DFT results

formula; system; theory; remark; result
reconstructed NH₂,NH-terminated amorphous Si₃N₄ after addition of HF at 5.2 per nm²; recoil ejection of SiF(NH2)2 from the surface, kick along the outward normal to the group SiF(NH2)2 as a whole, which has 1 Si-N bond to the surface and whose Si lies 1.87 Å below the highest atom, 1.16 nm² cell at 0 K; RPBE on r2SCAN geometries; "not checked against measurements; a learned potential made the glass"; frozen-atom removal energy (to take neutral SiF(NH2)2 far away with every atom frozen) 4.66 eV
the reaction HI* → H* + I* on Mo(110) precovered with 2.3 (Cp) per nm²; 1.75 nm² cell; optB88-vdW//rev-vdW-DF2; "the same calculation in rev-vdW-DF2 missed its lab check on clean surfaces' barriers; any barrier to entering the layer is left out; the saddle is mainly another motion than the bond's breaking"; energy of the transition state relative to the gas-phase reactant -0.87 eV
4H-carborundum; antisite Si on the C sublattice complexed with F replacing C (SiC–FC), in its lowest form at each charge; HSE06; not checked against measurements; "lowest principal value of the elastic dipole (positive if it expands the crystal) (charge +1, Fermi level at the valence band top) 10.7 eV; middle principal value of the elastic dipole (positive if it expands the crystal) (charge +1, Fermi level at the valence band top) 27.0 eV; highest principal value of the elastic dipole (positive if it expands the crystal) (charge +1, Fermi level at the valence band top) 41.8 eV"
sulfur-doped c-BN (F-43m) (S on 6.25% of N sites, 5.3×10²¹ S atoms per cm³); periodic array of neutral dopants, at the undoped r2SCAN lattice, site symmetry -43m; r2SCAN; not checked against measurements; "mean nearest-neighbor distance of S 1.779 Å; displacement of S from the lattice site 0.00 Å; mean nearest-neighbor distance of the replaced atom in the undoped host 1.563 Å"
Ru(0001), with a quarter layer of O in hcp hollows (2×2); "surface O atom (bonded to 3 Ru, and to Hf of the adsorbate; 0.3 Å above the adsorbate-free surface's top heavy atom) beside reacted Hf(MeCp)2Me(OMe) (split into C13H17HfO (on O) and CH3 (on Ru)), coverage 0.57 per nm²"; r2SCAN ΔSCF on r2SCAN+rVV10 geometries; "its lab check passed, but had no case like this; other products may be lower"; core-level O 1s binding energy (from the Fermi level, calibrated to one measured line) 530.49 eV
Rh_3 on clean RuO₂(110); lowest form found, unreacted with the surface; RPBE; "the same calculation in r2SCAN+rVV10 missed its lab check; the intact adatom is only metastable; the slab's magnetism may be an artefact; its magnetic state differs between methods"; "binding energy per atom against isolated adatoms (positive if bound) 0.79 eV; energy to detach one atom as an isolated adatom 1.47 eV"
C DB with three Si nearest neighbours near the interface of SiO₂/4H-SiC, polar faces; 0.8 Å into the 4H-SiC from interface 2, the C face, (000-1), of 4H-SiC against SiO2, total charge 0, reaction: C• + H2S → C-SH + H; RPBE; "one path at one site in one model; the bonds that change differ from those named; not checked against measurements"; forward barrier 2.28 eV
gallium(III) nitride; antisite N on the Ga sublattice (NGa), charge -2, spin 1, about C1 symmetry, nucleus: Ga with 4 N at 1.93 to 1.96 Å, 5.55 Å from the atom with the most spin; PBEsol on HSE06 geometries; "the state is in doubt; the ground state is unsure"; "quadrupole coupling eQVzz/h of ⁶⁹Ga -4.45 MHz; net spin on the atom (in its Voronoi cell) 0.004 electrons"
La,Mo-codoped polar orthorhombic Hf₀.₅Zr₀.₅O₂ (Pca2₁) with 12.5% La and 6.25% Mo on the cation sites; stress-free, one quasi-random Hf13Zr13La4Mo2O64 cell; r2SCAN+rVV10; -; "volume per cation site 35.18 Å³; mean polar displacement of the anions from their fluorite sites 0.247 Å"
(101) surface of α-cristobalite SiO₂ with 4.9 Q³ silanols/nm²; "band of the Ru-C stretch of CH2 bonded to C and Ru (mixed with the skeletal bend at C bonded to three C and Ru; 2 modes per cell) at the reacting site after the step O-H* + Ru(EtCp)(dmpd) → O-Ru(dmpd)* + EtCpH (dmpd = 2,4-dimethylpentadienyl), 1.6 nm² cell"; r2SCAN+rVV10; "not checked against measurements; the product may have lower forms"; infrared intensity (per cell, field normal to the surface) 0.7 km/mol
CoCp2 adsorbed on bare Pt(111); coverage 0.94 per nm², intact; vdW-DF2; "the same calculation in r2SCAN+rVV10 missed its lab check; partly dissociated, with a bond stretched by over 18%"; adsorption energy (negative if bound) -1.22 eV
bare Ge(100), with buckled dimers (p(2×2)); Cl atom (bonded to Ge of the surface) of the adsorbed product of the step TiCl4 → TiCl3* + Cl*, coverage 0.78 per nm²; PBEsol ΔSCF on r2SCAN+rVV10 geometries; "not checked against measurements; the product may have lower forms"; core-level Cl 2p3/2 binding-energy shift (relative to Cl bonded to Ti in gaseous TiCl4) -3.06 eV